Computed values

- rhombohedral Mg₃Ag₄Al (space group R-3m, #166), Cd(Al) center, 1 out of 4: MACE-MPA-0 (machine-learned potential) substitution energy 0.01 eV
- stannite Cu₂CdSiTe₄, As(Cd) center, 1 out of 4: SevenNet-0 (machine-learned potential) substitution energy 1.33 eV